Compound	Functional	Remark	Result	lab value
Fm-3m TiC(100)/P-3m1 ZrS2(0001)	r2SCAN+rVV10 with HSE06 band edges	this method failed a lab check: a barrier's change between two metals on one substrate	n-type SBH 0.23 eV; p-type SBH 1.44 eV	-
film of Hf2Ga3 on InGaP2(001)	r2SCAN with HSE06 band edges	this method failed its lab check	n-type SBH 0.76 eV; p-type SBH 0.97 eV	-
film of Hf2Si on Si(001), with Ti segregated at the interface	r2SCAN with HSE06 band edges	this method failed its lab check	n-type SBH 0.27 eV; p-type SBH 0.85 eV	-
Sc on InP(110)	r2SCAN with HSE06 band edges	this method failed a lab check: a barrier's change between two contacts on one III–V crystal; this method failed a lab check: a barrier's change between two nitrides or other such compounds on Si or Ge	n-type SBH 0.14 eV; p-type SBH 1.19 eV	-
Sr(111) on top of diamond-type C(111)	r2SCAN+rVV10 with HSE06 band edges	-	n-type SBH 3.63 eV	-
P63/mmc Tc(0001)/Pnma SnSe(100)	r2SCAN+rVV10 with HSE06 band edges	this method failed a lab check: a barrier's change between two metals on one substrate	n-type SBH 0.70 eV; p-type SBH 0.28 eV	-
film of HfRh3 on Si(110)	r2SCAN with HSE06 band edges	this method failed its lab check	n-type SBH 0.55 eV; p-type SBH 0.57 eV	-
film of LaB6 on InGaP2(110)	r2SCAN with HSE06 band edges	this method failed its lab check	n-type SBH 0.58 eV; p-type SBH 1.15 eV	-
I41/amd Mo2N(101)/P-3m1 La2O3(0001)	r2SCAN+rVV10 with HSE06 band edges	this method failed a lab check: a barrier's change between two metals on one substrate	n-type SBH 1.89 eV; p-type SBH 3.38 eV	-
Sc(0001) on top of CaMoO4(001)	r2SCAN+rVV10 with HSE06 band edges	the interface didn't stay intact	n-type SBH 0.51 eV	-
a-Sc2O3/Si	r2SCAN with hybrid band edges	a learned potential made the glass; this method failed its lab check	conduction band step from the semiconductor to the insulator 1.386 eV; valence band step from the insulator to the semiconductor 3.274 eV	-
TaNi3 on ZnSe(001)	r2SCAN with HSE06 band edges	this method failed its lab check	n-type SBH 1.39 eV; p-type SBH 0.90 eV	-
a-TiZnO3/4H-SiC	r2SCAN with hybrid band edges	a learned potential made the glass; this method failed a lab check: barrier for electrons	conduction band step from the semiconductor to the insulator -0.18 eV	-
Fm-3m NbN(100)/I-42m Zr3GeO8(001)	r2SCAN+rVV10 with HSE06 band edges	this method failed a lab check: a barrier's change between two metals on one substrate	n-type SBH 1.61 eV; p-type SBH 4.11 eV	-
I4/mmm SrGa4(103) on Pmc21 AlInN2(110) [wurtzite (10-10)]	r2SCAN+rVV10 with HSE06 band edges	this method failed a lab check: a barrier's change between two metals on one substrate	n-type SBH 0.27 eV; p-type SBH 2.24 eV	-
ScRh on diamond(001)	r2SCAN with HSE06 band edges	this method failed its lab check	n-type SBH 4.49 eV; p-type SBH 0.81 eV	-
a-Zr0.6Al0.4O1.8/Ge	r2SCAN with hybrid band edges	a learned potential made the glass; this method failed its lab check	conduction band step from the semiconductor to the insulator 2.466 eV; valence band step from the insulator to the semiconductor 2.996 eV	-
film of YGa on AlP(110)	r2SCAN with HSE06 band edges	this method failed its lab check	n-type SBH 0.45 eV; p-type SBH 1.80 eV	-
film of WC on GaAs(110)	r2SCAN with HSE06 band edges	this method failed a lab check: a barrier's change between two contacts on one III–V crystal; this method failed a lab check: a barrier's change between two nitrides or other such compounds on Si or Ge	n-type SBH 0.56 eV; p-type SBH 0.66 eV	-
P4/nmm TaMoN(001)/I41/a SrAu2O4(101)	r2SCAN+rVV10 with HSE06 band edges	this method failed a lab check: a barrier's change between two metals on one substrate	n-type SBH 0.96 eV; p-type SBH 2.17 eV	-
film of Cu2As on Ga2AsSb(001)	r2SCAN with HSE06 band edges	this method failed its lab check	n-type SBH 0.17 eV; p-type SBH 0.25 eV	-
film of WSi2 on AlSb(110)	r2SCAN with HSE06 band edges	this method failed a lab check: a barrier's change between two contacts on one III–V crystal; this method failed a lab check: a barrier's change between two nitrides or other such compounds on Si or Ge	n-type SBH 0.81 eV; p-type SBH 0.76 eV	-
W on Ge(111)	r2SCAN with HSE06 band edges	-	n-type SBH 0.58 eV; p-type SBH 0.08 eV	W on Ge: Schottky barrier for electrons = 0.48 eV (300 K, n-type, highest reported value)
Os on CdSe(000-1)	r2SCAN with HSE06 band edges	this method failed a lab check: a barrier's change between two contacts on one III–V crystal; this method failed a lab check: a barrier's change between two nitrides or other such compounds on Si or Ge	n-type SBH -0.21 eV; p-type SBH 1.62 eV	-